P6₃/mmc hafnium(0001) on top of R3m potassium nitrate (112̄0) by r2SCAN+rVV10 (remark: this method failed a lab check: work of separation) → work of separation W_sep 6.37 J/m2
Fm3̄m barium sulfide (100)/Ia3̄ lanthanum oxide (110) heterojunction by r2SCAN+rVV10 with HSE06 band edges → valence band discontinuity ΔEv (positive if higher in BaS) 0.918 eV, conduction band discontinuity ΔEc (positive if higher in BaS) -0.927 eV
orthorhombic CaTiO3 (Pnma) by DFT (r2SCAN) → density 4.05 g/cc, E_compound − E_competing phases -32 meV/atom, cohesive energy 6.51 eV atom⁻¹ [lab value: density = 4.02 g/cm³ (ceramic, fired body)]
P6₂22 niobium disilicide (101̄0) on top of P4/nmm calcium hydride chloride (001) by r2SCAN+rVV10 → shortest distance across the interface 2.63 Å, dipole potential step across the interface 0.151 eV